We ran r²SCAN+rVV10 on trigonal CoTeCl (No. 156) and found that its cell volume per atom is 21.7 Å³/atom.